First-principles data

[HSE06 hybrid DFT] O_i point defect near the interface of a-Al2O3 on a-InGa3Zn2O8, interface 1, depth 5.8 Å (a-InGa3Zn2O8), coordinated by 1 O at charge +2 and by 1 Ga, 2 In, 1 Zn at charge -2 (remark: one site in one model; the glass itself may hold the carrier; this method missed its lab check; includes rebonding): vertical level above valence band of amorphous InGa3Zn2O8 (charge +2 to +1) = 2.91 eV, relaxation energy after the vertical transition (charge +2 to +1) = 1.97 eV, mass-weighted displacement ΔQ between the charge states (+2/+1) = 8.1 amu^½ Å
[rev-vdW-DF2//r2SCAN+rVV10] XeF2 on a Ge(100)-(2×1) slab whose dimers each hold one OH and one H, with all OH on the same side of the row, undissociated, 0.78 molecules/nm² (remark: not checked against measurements; at best metastable, as a reacted form is lower in r2SCAN+rVV10): adsorption energy (negative if bound) = -0.42 eV
[r2SCAN with half a core hole] amorphous In-Ga-Zn-O (In:Ga:Zn = 5:1:6), O atom (of a hydroxyl; neighbours Zn at 2.05 Å (which has 4 O), In at 2.18 Å (6 O), In at 2.22 Å (5 O); H at 1.020 Å; 1.02 Å from the defect) at interstitial H (charge +1; as a hydroxyl; nearest metals Zn at 2.2 Å, In at 2.5 Å, Zn at 2.5 Å, In at 2.5 Å and In at 2.6 Å), 1 eV broadening, energies calibrated against the measured ZnO peak (remark: not checked against measurements; a learned potential made the glass): peak cross-section of the O K-edge absorption (1st of 2 peaks) = 0.50 Mb, peak cross-section of the O K-edge absorption (2nd of 2 peaks) = 1.66 Mb
[r2SCAN meta-GGA] Ta diffusion along the Σ11 (113)[1-10] symmetric tilt grain boundary in fcc Rh (remark: this method missed its lab check): activation energy including any defect formation (along [1-10]) = 2.32 eV, activation energy including any defect formation (along [33-2]) = 3.36 eV, activation energy in the easiest direction minus the bulk's = -1.40 eV, activation energy in the easiest direction minus the bulk's, plus the segregation energy = -1.41 eV
[r2SCAN+rVV10] rearranged fluorinated wurtzite ZnO(10-10) with surface F, after HF adsorption to a coverage of 6.0 nm⁻², A = 1.34 nm² per surface cell (remark: a rebuilt layer, which a real surface needn't reach; from a provisional projection): mean ICOHP of the intact back bonds to O before the modification (lifted surface Zn bonded to 2 F of the added atoms) = -2.19 eV, mean ICOHP of the intact back bonds to O after the modification (lifted surface Zn bonded to 2 F of the added atoms) = -2.27 eV
[r2SCAN meta-GGA] oxygen interstitial defect in a-Ga-Zn-O, Ga/Zn = 5/1, where, in charge state 0, a peroxide bond joins an O lying 2.00 Å from Ga and 2.32 Å from Zn to an O lying 1.89 and 1.93 Å from two Ga atoms (remark: a learned potential made the glass; not checked against measurements, and a related check on crystals missed; a single hole may be bound too weakly; one site in one model): effective correlation energy U = -0.23 eV
[HSE06 on r2SCAN geometries] amorphous In-Ga-Zn oxide (In:Ga:Zn = 4:2:3), O atom (bonded to 3 In and 1 Ga; 3.40 Å from the defect) at an O vacancy with one H 3.4 Å away (charge -1; as H on metal; the missing O was bonded to 1 In, 1 Ga and 2 Zn; the metals nearest to the vacant site are In at 1.4 Å, In at 2.1 Å, In at 2.1 Å, Zn at 3.0 Å and Ga at 3.4 Å) (remark: such values missed their lab check; a learned potential made the glass; metals trap two of the electrons, and in HSE06 such forms are almost never as stable as charge +1; the sign means little, as η is near 1): quadrupole coupling C_Q of ¹⁷O = -1.50 MHz
[HSE06 on r2SCAN+rVV10 geometries] monoclinic (P21/c) Hf0.5Zr0.5O2, clamped to the polar phase's (101) plane at -1% biaxial strain, in its own lowest orientation, one quasi-random Hf16Zr16O64 cell (remark: not checked against measurements; the monoclinic phase is strongly distorted): energy relative to the polar Pca21 film = 17.7 meV per formula unit